Boltzmann equation in r2SCAN+rVV10 gives In₄GeSb₂Te [I4̄2m, No. 121] a fraction of the phonon thermal conductivity carried by interband tunneling at 300 K (r2SCAN BTE) of 1.50 %, a κ_L,max/κ_L,min at 300 K (r2SCAN, BTE) of 1.11, a 300 K lattice thermal conductivity (LTC) in the lowest-κ direction from r2SCAN Boltzmann transport calculations of 5.72 W m-1 K-1, an average phonon linewidth-to-frequency ratio at 300 K from the Boltzmann transport equation with r2SCAN of 1.50 % and a mean phonon thermal conductivity κ_ph at 300 K calculated using r2SCAN with van der Waals corrections of 6.13 W m-1 K-1. Boltzmann equation in r2SCAN+rVV10 gives ordered CdTe₀.₇₅S₀.₂₅ [Pmm2, No. 25] a fraction of the phonon thermal conductivity carried by interband tunneling at 300 K (r2SCAN BTE) of 2.65 %, a κ_L,max/κ_L,min at 300 K (r2SCAN, BTE) of 1.20, a 300 K lattice thermal conductivity (LTC) in the lowest-κ direction from r2SCAN Boltzmann transport calculations of 3.03 W m-1 K-1, an average phonon linewidth-to-frequency ratio at 300 K from the Boltzmann transport equation with r2SCAN of 2.61 % and a r2SCAN BTE lattice thermal conductivity at 300 K, averaged over x, y and z of 3.24 W m-1 K-1. Boltzmann equation in r2SCAN predicts that rippite (KNbSi₂O₇) has a fraction of the phonon thermal conductivity carried by interband tunneling at 300 K (r2SCAN BTE) of 41.57 %, a κ_L,max/κ_L,min (r2SCAN, 300 K) of 1.44, a lattice thermal conductivity along the least conductive direction at 300 K (r2SCAN) of 1.57 W m-1 K-1, a r2SCAN average phonon linewidth-to-frequency ratio at 300 K of 5.1 % and a r2SCAN BTE lattice thermal conductivity at 300 K, averaged over x, y and z of 2.03 W m-1 K-1. Boltzmann equation in r2SCAN gives wolframite indium niobate a fraction of the phonon thermal conductivity carried by interband tunneling at 300 K (r2SCAN BTE) of 4.00 %, a κ_L,max/κ_L,min at 300 K (r2SCAN, BTE) of 1.80, a 300 K lattice thermal conductivity (LTC) in the lowest-κ direction from r2SCAN Boltzmann transport calculations of 6.86 W m-1 K-1, an average phonon linewidth-to-frequency ratio at 300 K from the Boltzmann transport equation with r2SCAN of 1.70 %, a r2SCAN BTE lattice thermal conductivity at 300 K, averaged over x, y and z of 9.78 W m-1 K-1 and an average lattice thermal conductivity at 300 K for a grain size of 20 nm (r2SCAN) of 4.12 W m-1 K-1.